At the ωB97X-D3(BJ) level, gaseous MoHCl4⁻ (triplet, anion of: tetrachlorohydridomolybdenum) shows a largest Cl–Mo–H bond angle of 117 °.